crystal	symmetry	system	method	result
BaSiSb2O8	C2/m	-	SevenNet-0 (machine-learned potential)	ΔEf -1.88 eV atom⁻¹
Fe3PtPdNi7	Pmmm	-	rMGGAC	total magnetic moment per atom 1.27 μB per atom
Ga3ScLa4O12	P-1	lattice fixed to that of La4AlGa3O12	B1WC	theoretical Eg (direct) 6.203 eV
Mo4Ag	I4/m	-	DFT-LDA	average volume per atom 15.4 A^3/atom